Within WC, tetragonal MnAlPb [No. 107] is found to have a formation energy of 0.29 eV atom⁻¹.